| Formula | Space group | Case | lab value | Method | Remark | net magnetization [μB per atom] |
|---|---|---|---|---|---|---|
| tetragonal LuFe$_4$Ge$_2$ | No. 136 | (1 0 0) surface, 10.5 Å thick | - | DFT-r2SCAN | - | 1.19 |
| rhombohedral FrRuF$_6$ | No. 166 | (11-20) surface, 4.1 Å thick | - | DFT-PBEsol | - | 0.38 |
| tetragonal MnFe$_{11}$Pt$_4$Pd$_2$Ni$_2$ | No. 107 | - | - | DFT-PBEsol | - | 1.69 |
| rutile CrO$_2$ | No. 136 | - | saturation moment per atom = 0.677 μB (extrapolated to 0 K) | MS2 | - | 0.67 |
| CsMnVCl6 | P312 | (11-20) surface, 6.3 Å film | - | r2SCAN+rVV10 | - | 0.78 |
| hexagonal UAu$_2$ | No. 191 | (10-10) surface, 4.1 Å thick | - | PBEsol+SOC | not the ground state; doubtful: differences from other cells or methods may come from unequal k-meshes, smearings or other settings | 1.15 |
| tetragonal Mn$_2$Ga$_5$ | No. 127 | (1 0 0) surface, 13.0 Å thick | - | DFT-r2SCAN | - | 0.77 |
| Co4Ni5 | I4/mmm | (001) surface, 6.9 Å film | - | HISS | doubtful: the run may have ended in a false, metastable or unconverged electronic or spin state | 1.44 |
| tetragonal Y$_2$MnAsO$_8$ | No. 119 | (1 0 0) surface, 10.6 Å thick | - | DFT-r2SCAN | - | 0.17 |
| monoclinic Cs$_4$CrSe$_3$S | No. 8 | - | - | DFT-HSE06 | - | 0.22 |
| orthorhombic MnFe$_2$Ga | No. 71 | (0 1 0) surface, 8.0 Å thick | - | DFT (LDA) | - | 1.50 |
| triclinic Fe$_2$Co$_3$Ni$_3$ | No. 2 | - | - | HISS | - | 1.78 |
| tetragonal U$_2$Ir$_2$In | No. 127 | (1 0 0) surface, 3.8 Å thick | - | TM | - | 0.89 |
| Na2Li2NpO5 | Cm | - | - | HISS | - | 0.10 |
| tetragonal Ni$_8$In | No. 139 | (1 0 0) surface, 7.6 Å thick | - | DFT (LDA) | - | 0.43 |
| tetragonal FeCo$_2$Ni$_2$ | No. 107 | (1 1 0) surface, 7.0 Å thick | - | DFT-PBEsol | - | 1.47 |
| tetragonal RuIr$_2$Co | No. 123 | (1 1 0) surface, 3.8 Å thick | - | HISS | doubtful: the cells may be in different spin or electronic states, so their differences needn't come from the stated change | 1.51 |
| monoclinic Mg$_5$VO$_6$ | No. 12 | - | - | DFT-r2SCAN | - | 0.25 |
| VIrGa | - | (10-10) film, roughly 12 angstroms thick, using the ordered phase's crystallographic axes, outermost gallium atoms replaced by aluminum | - | DFT-PBEsol | - | 0.12 |
| monoclinic CaMo$_2$O$_6$ | No. 12 | - | - | BLYP | - | 0.22 |
| Pt5Ni4Cu | P4/mmm | (110) surface, 3.8 Å film | - | DFT-HSE06 | - | 0.65 |
| rhombohedral CoSnF$_6$ | No. 148 | (10-10) surface, 7.6 Å thick | - | HSE12 | - | 0.38 |
| tetragonal Fe$_3$B$_2$ | No. 127 | - | - | DFT-r2SCAN | - | 1.45 |
| trigonal ZrNbMn$_4$ | No. 164 | (10-10) surface, 12.5 Å thick | - | DFT-PBEsol | doubtful | 0.10 |
| tetragonal FeCo$_3$ | No. 139 | (1 0 0) surface, 8.7 Å thick | - | DFT (LDA) | - | 1.84 |
| tetragonal MnCo$_4$Ge$_6$ | No. 121 | - | - | DFT-r2SCAN | - | 0.45 |
| monoclinic K$_2$OsBr$_6$ | No. 12 | (1 1 0) surface, 5.9 Å thick | - | DFT-PBEsol | - | 0.22 |
| tetragonal NiAsO$_4$ | No. 109 | - | - | DFT-r2SCAN | - | 0.17 |
| hexagonal NbCoGe | No. 186 | (11-20) surface, 6.0 Å thick | - | DFT-PBEsol | - | 0.16 |
| BaSr2Fe2O6 | I4/mmm | (101) surface, 7.6 Å film | - | DFT-PBEsol | not the ground state | 0.79 |
| trigonal Fe$_5$Si | No. 164 | (10-10) surface, 6.8 Å thick | - | DFT-HSE06 | - | 2.35 |
| trigonal KCrS$_2$ | No. 164 | (10-10) surface, 12.4 Å thick | - | r2SCAN+SOC | - | 0.75 |